Formula; System; Method; Remark; Net Ir growth per cycle (100 °C) [atoms/nm²]; Net Ir growth per cycle (200 °C) [atoms/nm²]; Net Ir growth per cycle (300 °C) [atoms/nm²]; Net Ir growth per cycle (400 °C) [atoms/nm²]
Ir growth on Ir(111) by thermal ALD with alternating pulses of Ir(Cp)(COD) and H2O; doses: 10 Pa for 2 s then 100 Pa for 10 s, with 5 s purges, cod: 1,5-cyclooctadiene; a mean-field microkinetic model on rev-vdW-DF2 (worse than guessing on published processes); "this model missed its lab check; the model has no sink for the precursor's carbon, so any that stays limits growth; no growth of Ir, with solid C favoured; that may be false, as this functional puts deposition too far uphill"; 0.00; 0.00; 0.00; 0.00